DFT results

When HfAu2O5 [P-1] is calculated with r²SCAN, the net magnetic moment is 0.0 μB/atom.
When delafossite CuGaO2 [R-3m] is calculated with r²SCAN+U+rVV10, the net magnetic moment is 0.0 μB/atom.
When OsCu2SbO6 [R-3] is calculated with r²SCAN+U, the net magnetic moment is 0.0 μB/atom.
We ran r²SCAN on BeWC [Pnma] and found that its net magnetic moment is 0.0 μB/atom.